formula & symmetry & case & method & remark & result \\
\hline
SnGeO4 & Cmmm & (010) surface, 13.1 Å film & PBEsol & - & CBM depth below vacuum 6.50 eV \\
ordered Hf$_{0.5}$Ti$_{0.5}$N & P2/m & - & LDA & - & electronic density of states near the Fermi level (within about 0.4 eV) 0.373 states/eV per atom \\
MnPS3 & - & neutral Mn vacancy in a sheet, 30-atom cell & PBE & not the ground state & thickness excluding van der Waals radii 3.317 Å; average outward displacement of the defect's nearest neighbors 0.110 Å; largest displacement of a host atom 0.182 Å \\
NaN3 & C2/m & (100) surface, 14.8 Å film & PBEsol & - & CBM depth below vacuum 1.47 eV \\
TiTaNb$_{2}$N$_{4}$ & P3m1 & Sb$_\text{Ta}$ defect, site fraction 1/4 & PBEsol & - & electronic density of states near the Fermi level (within about 0.4 eV) 0.318 states/eV per atom \\
GeS & - & neutral S-on-Ge antisite in a sheet, 32-atom cell & r2SCAN & - & theoretical maximum gap around the Fermi energy 1.728 eV; theoretical energy gap between occupied and unoccupied states 1.728 eV \\
VSeTe & P$\bar{3}$m1 & 2D sheet, 4 layers thick & LDA & - & maximum atom-resolved spin moment 0.749 μ_B \\
FeGa$_{3}$ & P4$_{2}$/mnm & (001) face, t$_{film}$ = 16.5 Å & PBE & doubtful & surface energy per unit area 1.72 J m-2 \\